outward diffusion of B at the ferromagnetic Co(0001) surface, 2.1 B atoms/nm², from the most stable subsurface site within 2.15 Å of the surface to the most stable surface site
functional: BEEF-vdW on rescaled rev-vdW-DF2 geometries
remark: not checked against measurements
overall barrier (without zero-point energy): 1.54 eV

amorphous In-Ga-Zn oxide (In:Ga:Zn = 1:3:2), O atom (bonded to 1 In and 2 Ga; 3.65 Å from the defect) at interstitial H (charge +1; as a hydroxyl; nearest metals Ga at 2.5 Å, In at 2.6 Å, Zn at 2.7 Å, Ga at 2.9 Å and Ga at 3.3 Å)
functional: r2SCAN meta-GGA
remark: such values missed their lab check; a learned potential made the glass
quadrupole coupling C_Q of ¹⁷O: 4.60 MHz
field-gradient asymmetry η: 0.71

polar orthorhombic (Pca21) ZrO2 with Y on 6.25% of the cation sites, compensating vacancies on 1.56% of the O sites and uncompensated vacancies on 3.12% of the O sites, stress-free, one quasi-random Zr30Y2O61 cell, single domain, axis 1 the long one and 3 along the polarization as counted from fluorite
functional: HSE06 hybrid DFT
remark: not checked against measurements
piezoelectric constant d33: -2.3 pm/V
piezoelectric constant d31: -2.3 pm/V
piezoelectric constant d32: -2.3 pm/V
piezoelectric constant d15: -2.4 pm/V
piezoelectric constant d24: 7.8 pm/V
piezoelectric constant d33,f of a clamped film (along c): -3.76 pm/V

isolated Sc atom on a suspended pristine GaS monolayer
functional: r2SCAN+rVV10
remark: this method missed its lab check; the highest hop lies on one face, not in the crossing
energy relative to the free atom (at the transition state for passing through): -1.10 eV
energy relative to bulk Sc (at the transition state for passing through): 3.09 eV

cyclo[CCHCHCHCHCH] adsorbed on Mo/Si-terminated tetragonal MoSi2(110)
functional: RPBE//rev-vdW-DF2
remark: the same calculation in rev-vdW-DF2 missed its lab check
formation energy (against CH4(g) and H2(g)): 8.00 eV

diamond cubic Si, point defect Ta_Si
functional: r2SCAN meta-GGA
distance from the Ta atom to its nearest neighbour, Si (charge +1): 2.45 Å
displacement of the Ta atom from the lattice site (charge +1): 0.83 Å
distance from the Ta atom to its nearest neighbour, Si (charge 0): 2.47 Å
displacement of the Ta atom from the lattice site (charge 0): 0.17 Å

gas-phase dissociative ionization e⁻ + HfCpMe2 → HfCpMe⁺ + CH3 + 2 e⁻
functional: CCSD(T)//ωB97X-D3(BJ)
remark: not checked against measurements
thermochemical threshold energy at 0 K: 9.18 eV

amorphous InGaZnO_x (In/Ga/Zn molar ratio 2/1/1), O atom (neighbours Zn at 1.87 Å (which has 4 O), In at 2.16 Å (6 O), In at 2.25 Å (5 O), In at 2.26 Å (5 O); 2.75 Å from the defect) at an O vacancy (charge +2; the missing O was bonded to 3 In and 1 Zn; nearest metals In at 2.2 Å, In at 2.2 Å, In at 2.4 Å, Zn at 2.9 Å and In at 3.6 Å), broadening width 1 eV, energies corrected to reproduce the experimental peak in ZnO
functional: r2SCAN with a full core hole
remark: such values missed their lab check; a learned potential made the glass; includes a lasting rearrangement of the glass
onset of the O K-edge absorption (where the cross-section reaches 0.25 Mb): 531.59 eV
centroid of the O K-edge absorption (over 528 to 548 eV): 538.55 eV
peak energy of the O K-edge absorption (1st of 4 peaks): 533.8 eV
peak energy of the O K-edge absorption (2nd of 4 peaks): 538.4 eV
peak energy of the O K-edge absorption (3rd of 4 peaks): 541.7 eV
peak energy of the O K-edge absorption (4th of 4 peaks): 543.6 eV

bare Ru(0001), ordered monolayer of the alcohol C18H38O (R-OH → RO* + ½ H2, R = octadecyl), 4.54 molecules per nm², 2 per cell
functional: rev-vdW-DF2
remark: this kind of calculation missed its lab check; such changes were mostly too negative
change in work function on coating: -1.85 eV

a-Si:H supercell of composition H₁₂Si₁₀₈ (hydrogen atomic fraction 10%), reaction Si-Si + HF → Si-F + H-Si of one molecule with one Si-Si bond, at one 2.45 Å bond picked for a low transition state, with the attacked Si bonded to 4 Si, and the leaving Si to 4 Si at angles of 102°, 114° and 118° to the bond, in the product
functional: r2SCAN+rVV10
remark: a learned potential made the glass
distance from the attacked Si to the leaving Si: 3.61 Å
distance from the attacked Si to the molecule's F: 1.62 Å
distance from the molecule's F to the transferred H: 2.25 Å
distance from the leaving Si to the transferred H: 1.48 Å

the gas-phase dissociative ionization e⁻ + SiMe3(acac) → SiMe2(acac)⁺ + CH3 + 2 e⁻, acac: acetylacetonato
functional: r2SCAN-D4//ωB97X-D3(BJ)
remark: not checked against measurements
thermochemical threshold energy at 0 K: 7.03 eV

SiH₃SiH⁻ + SiH₃ channel of dissociative attachment to SiH(SiH₃)₂ in the gas phase
functional: CCSD(T)//ωB97X-D3(BJ)
remark: not checked against measurements
thermochemical threshold energy at 0 K: 0.93 eV

β-Si3N4(0001) with 6.0 NH2 and 6.0 NH per nm², C atom (bonded to H, O and 2 C) of intact adsorbed AlMe2(OiPr), coverage 0.67 per nm²
functional: r2SCAN ΔSCF on r2SCAN+rVV10 geometries
remark: not checked against measurements
core-level C 1s binding-energy shift (relative to C bonded to H, O and 2 C in gaseous AlMe2(OiPr)): -1.78 eV
initial-state part of the C 1s shift (relative to C bonded to H, O and 2 C in gaseous AlMe2(OiPr)): -0.85 eV
final-state (screening) part of the C 1s shift (relative to C bonded to H, O and 2 C in gaseous AlMe2(OiPr)): -0.93 eV

aqueous conversion of [Ge(H2PO4)(OH)3(H2O)] (trigonal bipyramidal, singlet, ligand bound by 1 phosphoryl O, protonated at phosphoryl O ×2) to [Ge(H2PO4)(OH)3] (tetrahedral, singlet, ligand bound by 1 phosphoryl O, protonated at phosphoryl O ×2), balanced by liquid water; ligand, in any protonation state: phosphate
functional: r2SCAN-D4/SMD//B3LYP-D4 with no outer waters
remark: not checked against measurements
standard Gibbs energy change at 25 °C: 1.0 kJ/mol

polar orthorhombic HfO₂ (space group 29) with cation-site Sb at 18.8% and compensating O vacancies on 4.69% of the O sublattice, zero stress, one Hf₂₆Sb₆O₆₁ SQS supercell, coherent switching, oxygen moving across the cation planes, Pbcm pathway
functional: DFT-LDA
remark: the same calculation in r2SCAN+rVV10 missed its lab check; real films switch at far lower fields
intrinsic coercive field from the path's steepest slope (forward): 18.2 MV/cm
intrinsic coercive field from the path's steepest slope (backward): 13.5 MV/cm

AlF2I adsorbed on Al-terminated Al3Ti(110)
functional: detailed balance with unit sticking on rev-vdW-DF2
remark: this method missed its lab check on binding energies
log10 of the desorption rate constant in s⁻¹ (200 °C): -6.0
log10 of the desorption rate constant in s⁻¹ (300 °C): -2.0
log10 of the desorption rate constant in s⁻¹ (400 °C): 0.9